Calculated properties

According to r²SCAN+rVV10, CoSbTe$_3$ in Pnma, no. 62 has a Co 3d orbital occupancy per atom of 8.0, a centroid of the occupied Co 3d PDOS (E$_F$ = 0) of -1.88 eV, a Sb 5s orbital occupancy per atom of 1.9, a centroid of the occupied Sb 5s PDOS (E$_F$ = 0) of -9.37 eV, a Sb 5p orbital occupancy per atom of 2.9 and a Te 5s orbital occupancy per atom of 1.9.

According to r²SCAN+rVV10, Rb$_6$AuBr$_2$Cl$_3$ in C2/m, no. 12 has a Rb 4p orbital occupancy per atom of 6.0, an occupied Rb 4p band centre relative to the VBM of -9.73 eV, an Au 5d orbital occupancy per atom of 10, an occupied Au 5d band centre relative to the VBM of -1.06 eV, a Br 4p orbital occupancy per atom of 5.8 and an occupied Br 4p band centre relative to the VBM of -1.40 eV.

At the r²SCAN+rVV10 level, Ce$_4$N$_2$Te$_2$Se in C2/m, no. 12 shows a Te 5s orbital occupancy per atom of 1.7, a centroid of the occupied Te 5s PDOS (E$_F$ = 0) of -11.34 eV, a Te 5p orbital occupancy per atom of 4.6, a centroid of the occupied Te 5p PDOS (E$_F$ = 0) of -2.91 eV, a Se 4p orbital occupancy per atom of 4.5 and a centroid of the occupied Se 4p PDOS (E$_F$ = 0) of -4.01 eV.

At the r²SCAN level, Pd4CuSn in C2/m shows a Sn 5p orbital occupancy per atom of 2.6 and a centroid of the occupied Sn 5p PDOS (E$_F$ = 0) of -4.22 eV.

According to r²SCAN, YRuIrP$_2$ in I$\bar{4}$m2, no. 119 has a P 3p orbital occupancy per atom of 3.4 and a centroid of the occupied P 3p PDOS (E$_F$ = 0) of -6.06 eV.

At the r²SCAN+rVV10 level, C$_{15}$H$_{16}$N$_5$O$_3$ in P$\bar{1}$, no. 2 shows a C 2p orbital occupancy per atom of 2.6, an occupied C 2p band centre relative to the VBM of -5.78 eV, a H 1s orbital occupancy per atom of 0.6, an occupied H 1s band centre relative to the VBM of -6.48 eV, an O 2p orbital occupancy per atom of 4.7 and an occupied O 2p band centre relative to the VBM of -4.97 eV.

At the r²SCAN level, YbMgGe in Pnma, no. 62 shows an Yb 5d orbital occupancy per atom of 1.9, a centroid of the occupied Yb 5d PDOS (E$_F$ = 0) of -3.53 eV, an Yb 4f orbital occupancy per atom of 13.8, a centroid of the occupied Yb 4f PDOS (E$_F$ = 0) of -0.23 eV, a Ge 4s orbital occupancy per atom of 1.4 and a centroid of the occupied Ge 4s PDOS (E$_F$ = 0) of -8.74 eV.

According to r²SCAN+rVV10, C$_8$H$_6$O$_5$Pb in P2$_1$/c, no. 14 has a C 2p orbital occupancy per atom of 2.6, an occupied C 2p band centre relative to the VBM of -4.30 eV, an O 2p orbital occupancy per atom of 4.8 and an occupied O 2p band centre relative to the VBM of -3.01 eV.

According to r²SCAN, Mg8Au2In in C2/m has an Au 5d orbital occupancy per atom of 9.8, a centroid of the occupied Au 5d PDOS (E$_F$ = 0) of -5.43 eV, an In 5s orbital occupancy per atom of 1.7, a centroid of the occupied In 5s PDOS (E$_F$ = 0) of -5.62 eV, an In 5p orbital occupancy per atom of 3.7 and a centroid of the occupied In 5p PDOS (E$_F$ = 0) of -2.33 eV.

According to r²SCAN, Y2Rh5Zn2Ga in P4/mbm has an Y 4d orbital occupancy per atom of 2.1, a centroid of the occupied Y 4d PDOS (E$_F$ = 0) of -2.68 eV, a Rh 4d orbital occupancy per atom of 8.5, a centroid of the occupied Rh 4d PDOS (E$_F$ = 0) of -2.13 eV, a Zn 3d orbital occupancy per atom of 9.9 and a centroid of the occupied Zn 3d PDOS (E$_F$ = 0) of -7.24 eV.

At the r²SCAN level, NaMg$_2$InF$_8$ in Cmmm, no. 65 shows an In 5s orbital occupancy per atom of 0.4, an occupied In 5s band centre relative to the VBM of -4.60 eV, an In 5p orbital occupancy per atom of 0.5, an occupied In 5p band centre relative to the VBM of -2.90 eV, a F 2p orbital occupancy per atom of 5.8 and an occupied F 2p band centre relative to the VBM of -1.60 eV.

According to r²SCAN, TaNbMnRu in P4mm, no. 99 has a Ru 4d orbital occupancy per atom of 7.3 and a centroid of the occupied Ru 4d PDOS (E$_F$ = 0) of -3.59 eV.

At the r²SCAN level, MnCoNiGe in F$\bar{4}$3m, no. 216 shows a Mn 3d orbital occupancy per atom of 5.7, a centroid of the occupied Mn 3d PDOS (E$_F$ = 0) of -3.10 eV, a Co 3d orbital occupancy per atom of 7.9, a centroid of the occupied Co 3d PDOS (E$_F$ = 0) of -2.76 eV, a Ni 3d orbital occupancy per atom of 8.8 and a centroid of the occupied Ni 3d PDOS (E$_F$ = 0) of -3.03 eV.

According to r²SCAN, Cu$_4$Au$_5$Al in P4/mmm, no. 123 has a Cu 3d orbital occupancy per atom of 9.8, a centroid of the occupied Cu 3d PDOS (E$_F$ = 0) of -2.56 eV, an Au 5d orbital occupancy per atom of 9.7, a centroid of the occupied Au 5d PDOS (E$_F$ = 0) of -5.08 eV, an Al 3p orbital occupancy per atom of 2.5 and a centroid of the occupied Al 3p PDOS (E$_F$ = 0) of -4.99 eV.

At the r²SCAN level, YNiCu$_4$ in P$\bar{6}$m2, no. 187 shows an Y 4d orbital occupancy per atom of 2.3, a centroid of the occupied Y 4d PDOS (E$_F$ = 0) of -2.82 eV, a Ni 3d orbital occupancy per atom of 8.9, a centroid of the occupied Ni 3d PDOS (E$_F$ = 0) of -1.66 eV, a Cu 3d orbital occupancy per atom of 9.7 and a centroid of the occupied Cu 3d PDOS (E$_F$ = 0) of -3.26 eV.

According to r²SCAN, Mn$_2$Pd$_3$Zn in P2/m, no. 10 has a Mn 3d orbital occupancy per atom of 5.4, a centroid of the occupied Mn 3d PDOS (E$_F$ = 0) of -3.78 eV, a Pd 4d orbital occupancy per atom of 9.5, a centroid of the occupied Pd 4d PDOS (E$_F$ = 0) of -3.65 eV, a Zn 3d orbital occupancy per atom of 10 and a centroid of the occupied Zn 3d PDOS (E$_F$ = 0) of -7.58 eV.